## the Σ3 (22-1)/(001)[1-10] asymmetric tilt grain boundary in diamond-cubic Ge
HSE06 hybrid DFT results
remark: from thin grains and few k-points, so it can be tenths of an eV off; the two grains' band edges are offset, which narrows the gap
calculated band gap Eg: 0.17 eV
topmost occupied level with respect to the bulk VBM: 0.04 eV
lowest unoccupied level minus the bulk CBM: -0.46 eV

## Σ9 (111)/(-1-15)[1-10] asymmetric tilt grain boundary in rock-salt MgO
HSE06 hybrid DFT results
remark: from thin grains and few k-points, so it can be tenths of an eV off; the two grains' band edges are offset, which narrows the gap
calculated band gap Eg: 4.88 eV
topmost occupied level with respect to the bulk VBM: 0.15 eV
lowest unoccupied level minus the bulk CBM: -1.44 eV

## AlN in P6_3mc, hexagonal, ordered alloy with As substituting for 1 of 8 N atoms, wurtzite-type, uncharged Al8N7As cell in space group P3m1, [0001] tensile loading with all other stresses relaxed to zero
r2SCAN meta-GGA results
remark: on a k-mesh that may miss the band edges
calculated band gap at 0% tensile strain (highest occupied to lowest unoccupied level, zero if the solute adds carriers): 2.54 eV
calculated band gap at 1% tensile strain (highest occupied to lowest unoccupied level, zero if the solute adds carriers): 2.46 eV
calculated band gap at 2.5% tensile strain (highest occupied to lowest unoccupied level, zero if the solute adds carriers): 2.34 eV
calculated band gap at 5% tensile strain (highest occupied to lowest unoccupied level, zero if the solute adds carriers): 2.11 eV
calculated band gap at 7.5% tensile strain (highest occupied to lowest unoccupied level, zero if the solute adds carriers): 1.86 eV
calculated band gap at 8.8% tensile strain (highest occupied to lowest unoccupied level, zero if the solute adds carriers): 1.73 eV

## Σ13 (111) twist grain boundary in diamond-cubic Si
r2SCAN meta-GGA results
remark: from thin grains and few k-points, so it can be tenths of an eV off
calculated band gap Eg: 1.07 eV

## LiO3Ta in R3c, rhombohedral, LiNbO3-type, (0001)[1-100] shear, other stress components relaxed
HSE06 on r2SCAN geometries results
remark: on a coarse k-mesh that may miss the band edges
Eg at σ_max(r2SCAN): 5.43 eV

## free-standing monolayer SnS (puckered)
G0W0 from r2SCAN results
calculated band gap, Eg: 3.07 eV

## InP in F-43m, cubic, ordered alloy with Sc substituting for 1 of 8 In atoms, cell formula In7ScP8, SG F-43m, charge 0, tensile axis [111], other σij = 0
r2SCAN meta-GGA results
remark: on a k-mesh that may miss the band edges
calculated band gap at 0% tensile strain (highest occupied to lowest unoccupied level, zero if the solute adds carriers): 1.37 eV
calculated band gap at 1% tensile strain (highest occupied to lowest unoccupied level, zero if the solute adds carriers): 1.31 eV
calculated band gap at 2.5% tensile strain (highest occupied to lowest unoccupied level, zero if the solute adds carriers): 1.20 eV
calculated band gap at 5% tensile strain (highest occupied to lowest unoccupied level, zero if the solute adds carriers): 0.99 eV
calculated band gap at 7.5% tensile strain (highest occupied to lowest unoccupied level, zero if the solute adds carriers): 0.74 eV
calculated band gap at 10% tensile strain (highest occupied to lowest unoccupied level, zero if the solute adds carriers): 0.50 eV

## BaF2 in Fm-3m, cleavage on the (111) plane, fluorite-type structure, cut between atomic planes 1.79 Å apart, with F outermost on both sides
r2SCAN meta-GGA results
remark: on a k-mesh that may miss the band edges
calculated bandgap after rigid cleavage with the two halves far apart: 7.00 eV

## HfO2 in P2_1/c, monoclinic, baddeleyite-type, a < b < c setting, β = 100°, relaxed (pure) shear on the (011)[-100] slip system
r2SCAN meta-GGA results
remark: on a k-mesh that may miss the band edges
calculated band-gap energy under 0% shear deformation: 4.55 eV
calculated band-gap energy under 1.4% shear deformation: 4.51 eV
calculated band-gap energy under 3.5% shear deformation: 4.47 eV
calculated band-gap energy under 7% shear deformation: 4.43 eV
calculated band-gap energy under 10.5% shear deformation: 4.34 eV
calculated band-gap energy under 14% shear deformation: 4.30 eV

## C in Fd-3m, cubic, under [111] uniaxial compressive stress
r2SCAN meta-GGA results
remark: on a k-mesh that may miss the band edges
calculated energy gap Eg when compressively strained by 0%: 4.36 eV
calculated energy gap Eg when compressively strained by 0.8%: 4.36 eV
calculated energy gap Eg when compressively strained by 2%: 4.34 eV
calculated energy gap Eg when compressively strained by 4%: 4.24 eV
calculated energy gap Eg when compressively strained by 6%: 4.02 eV
calculated energy gap Eg when compressively strained by 8%: 3.63 eV

## CaF2 in Fm-3m, cubic, fluorite lattice, pulled along [110], free to deform laterally and in shear
r2SCAN meta-GGA results
remark: on a k-mesh that may miss the band edges; past the first instability in r2SCAN
calculated bandgap under a tensile strain of 27.5%: 6.84 eV
calculated bandgap under a tensile strain of 30%: 6.74 eV
calculated bandgap under a tensile strain of 32.5%: 6.64 eV

## Al2O3 in R-3c, rhombohedral, corundum prototype, stretched to equal strain along both in-plane axes of (11-20), perpendicular strain optimized
HSE06 on r2SCAN geometries results
remark: past the first instability in r2SCAN; on a coarse k-mesh that may miss the band edges
Eg at σ_max(r2SCAN): 5.16 eV